Calculated properties

La3Pd4Zn4 (C2/m), Ga substituting for Zn, 1 in 12 / HSEsol / DOS near EF (about ±0.4 eV) 0.452 states/eV per atom